formula  symmetry  system  theory  first-shell Bi bond distance (max.) [Å]  relative change in the (001) interplanar spacing [%]
Ba2Bi2O5  P21/c  -2.4% biaxial strain in the (001) plane  r2SCAN  2.492  2.389